Computed values

CaThI4Br2 (#5) by rev-vdW-DF2 (remark: doubtful: it includes the strain energy of another functional's geometry) -> energy of mixing from CaThI6 and CaThBr6 in the C2/m structure 8.463 meV/atom
CaThI2Br4 (#5) by rev-vdW-DF2 (remark: doubtful: it includes the strain energy of another functional's geometry) -> energy of mixing from CaThI6 and CaThBr6 in the C2/m structure -0.766 meV/atom